Simulation summary

crystal; symmetry; method; result
InBaF5; #26; r2SCAN; formation energy -3.4 eV/atom
OsCuBaO5; #15; r2SCAN+U; "nearest neighbours (Os–O) 1.87 Å; nearest neighbours (Cu–O) 1.96 Å; nearest neighbours (Ba–O) 2.62 Å"
In4HgTe3; #13; r2SCAN+rVV10; "electrons per atom (filled shells, Hg 5d) 9.9; band centre from the Fermi level (filled shells, Hg 5d) -7.62 eV; electrons per atom (filled shells, In 5s) 1.6; band centre from the Fermi level (filled shells, In 5s) -4.63 eV; electrons per atom (filled shells, In 5p) 1.6; electrons per atom (filled shells, Te 5s) 1.7"
Sn5Mn3Br16; #8; r2SCAN+U+rVV10; "energy above hull 49 meV/atom; density 4.36 g/cm³; formation energy with spin-orbit coupling -0.934 eV/atom"
Ru2NiSc3; #65; r2SCAN; bulk modulus 140 GPa
AlIrMg2; #194; r2SCAN; resistivity times mean free path along worst axis 13.2 ×10⁻¹⁶ Ω m²
Ca3InSb2N; Immm; r2SCAN+rVV10; formation energy -1.0 eV/atom
α-LiFeO2-type lithium indium oxide; -; r2SCAN; "field gradient Vzz (Li) 0.181 ×10²¹ V/m²; field gradient's asymmetry (Li) 0.00; quadrupole coupling size (Li) 0.175 MHz; highest NQR line (Li) 0.088 MHz; field gradient Vzz (In) -1.26 ×10²¹ V/m²; field gradient's asymmetry (In) 0.00"
Ta4CTe5; #12; r2SCAN; "colour CIELAB (L*) 70; colour CIELAB (a*) -2; colour CIELAB (b*) 5; colour CIELAB (C*) 5"
Ga5NiZr; #123; r2SCAN; "absorption of a small sphere in water (400 to 700 nm) 12 μm²/μm³; absorption of a small sphere in water (700 to 1350 nm) 4.8 μm²/μm³"
CoCa3O6; #5; HSE06; theoretical least direct gap 1.56 eV
Al6Au12Mg; #148; r2SCAN; "nearest neighbours (Au–Al) 2.51 Å; nearest neighbours (Mg–Au) 2.83 Å"
Rb2Ca(SeO3)2; R-3m; r2SCAN+rVV10; "electron mass (in the ab plane) 1.8 m_e; electron mass (along c) 1.1 m_e"
VCa2NaF8; #65; r2SCAN+U; "hole mass (along b) 29 m_e; hole mass (along a) 36 m_e"
AlCo4Ge; #26; r2SCAN; "electrons per atom (filled shells, Co 3d) 7.9; band centre from the Fermi level (filled shells, Co 3d) -2.29 eV; electrons per atom (filled shells, Al 3p) 2.5; band centre from the Fermi level (filled shells, Al 3p) -4.21 eV; electrons per atom (filled shells, Ge 4s) 1.4; band centre from the Fermi level (filled shells, Ge 4s) -10.06 eV"
TaVO4; C2/m; r2SCAN+U; "electron density of states mass 7.2 m_e; effective density of conduction states at 300 K 4.9e+20 per cm³; distance to the next conduction band of its spin 0.00 eV; hole mass 17 m_e; hole density of states mass 14 m_e; effective density of valence states at 300 K 1.3e+21 per cm³"